Q: What does ωB97X-D3(BJ) give for gaseous ScCp2H⁺ (doublet, rearranged, cation of: bis(cyclopentadienyl)hydridoscandium)?
A: The Hirshfeld charge on the Sc atom is 0.55 e and the Hirshfeld spin population on the Sc atom is 0.43.